Simulation summary

hybrid DFT (HSE06) gives the (01-12) surface of Ba2SrTeO6 (space group R-3) (ending in O over 2 Ba, from the bulk band edges) an electron affinity χ of -0.1 eV.
hybrid DFT (HSE06) gives the (130) face of orthorhombic Ca2BiO2(AsO4) (space group No. 36) (CaO termination above O, from the bulk band edges) an electron affinity χ of 1.5 eV.